First-principles data

a-In–Ga–Zn–O with cation ratio In:Ga:Zn = 2:1:3, O atom (bonded to 1 In and 3 Zn; 2.38 Å from the defect) at an O vacancy (charge +2; the missing O was bonded to 1 Ga and 2 Zn; nearest metals Zn at 2.0 Å, Ga at 2.4 Å, Zn at 2.7 Å, Zn at 2.8 Å and Ga at 3.3 Å) | DFT (r2SCAN) (remark: such values missed their lab check; a learned potential made the glass; includes a lasting rearrangement of the glass) | quadrupole coupling C_Q of ¹⁷O 1.96 MHz | field-gradient asymmetry η 0.86